crystal  space group  case  theory  remark  ionization potential (IP) [eV]
TiS2I2  P-1, no. 2  2D slab, 2 layers  HSE06+D3  -  6.4
fluorite-type HgF2  -  (1 1 0) surface plane, 15.7 Å film  PBEsol  -  7.4
Cs2In2As2O  C2/m  (010) surface, 10.8 Å film  HSE06  -  4.1
Li2TlCl3  Immm, no. 71  (0 1 0) surface plane, 12.8 Å film  r²SCAN+SOC  -  6.6
SrCaSn  -  film with its surfaces parallel to the (110) planes, about 11 Å thick, with Pb for the outermost Ca  r2SCAN  -  3.7
HfSn2S4Se2  C2/m, no. 12  2D slab, 1 layer  LDA  -  6.1
SrAg2Te2  P-3m1, no. 164  (11-20) surface plane, 9.3 Å film  r2SCAN  -  4.6
Hf2SnSe6  P-31m, no. 162  2D slab, 2 layers  LDA  -  6.0
GaBiTe2  R-3m, no. 166  (10-10) surface plane, 7.6 Å film  HISS  -  5.0
ordered Sn0.4Ge0.6Se0.2Te0.8  Imm2, no. 44  (1 0 0) surface plane, 8.4 Å film  LDA  -  4.6
Cs3TaO4  I-42m, no. 121  (1 0 0) surface plane, 12.2 Å film  HSE06  -  5.3
CaMnCl6  -  V_Cl^0 defect in a sheet, 32-atom cell  HSE06  -  8.2
KNaTl2O2  Cm  (010) surface, 7.1 Å film  SOGGA  -  3.7
Ba2Se3  I41md  (110) surface, 6.4 Å film  PBEsol  -  4.1
BaN6  P21/m  (010) surface, 10.8 Å film  PBEsol  -  5.3
Sr2CoTcO6  I4/m, no. 87  (1 0 0) surface plane, 10.9 Å film  HISS  not the ground state; doubtful: this k-mesh is coarse for a metal  6.5
Ba2PN3  P-1, no. 2  (0 0 1) surface plane, 6.3 Å film  r2SCAN  -  1.2
RbK2Cl3  Immm  (010) surface, 9.5 Å film  LDA  -  6.3
In2SnS  I-42d, no. 122  (1 1 0) surface plane, 6.6 Å film  r²SCAN+D3(BJ)-ATM  -  4.5
MgPbSSe  P-6m2, no. 187  (11-20) surface plane, 5.9 Å film  PBEsol  -  4.9
ordered In0.5Ga0.5S  P2_1/m, no. 11  (0 1 0) surface plane, 11.0 Å film  LDA  -  5.0
Mo2Se3Te  -  neutral Se-on-Te antisite in a sheet, 36-atom cell  r²SCAN+D3(BJ)-ATM  doubtful  5.6
KCuCl2  -  film with its surfaces parallel to the (11-20) planes, about 10 Å thick (on the ordered crystal's own axes), with Cs for the outermost K  vdW-DF2  -  5.3
ReSTe  P-1, no. 2  2D slab, 3 layers  rVV10  -  5.1
Pb4SnS5  R-3m, no. 166  (11-20) surface plane, 8.3 Å film  r2SCAN  -  4.5
MoSSe  Pnnm, no. 58  2D slab, 2 layers  MVS  -  5.6
Hg2InSe  C2/m, no. 12  (1 1 0) surface plane, 7.8 Å film  HISS  -  5.0
ordered MgSe0.5Te0.5  R3m, no. 160  (11-20) surface plane, 19.7 Å film  LDA  -  5.8
LiGaO2  I-42d, no. 122  (1 1 0) surface plane, 9.5 Å film  vdW-DF3-opt2  -  6.5
BiSb3S2Te4  Pm, no. 6  2D slab, 2 layers  LDA  doubtful  4.9
KCl2  C2/m, no. 12  (0 1 0) surface plane, 8.6 Å film  HSE12  -  7.1
Cu2CdGeSeTe3  Cm, no. 8  (0 1 0) surface plane, 8.5 Å film  HSE06  -  5.6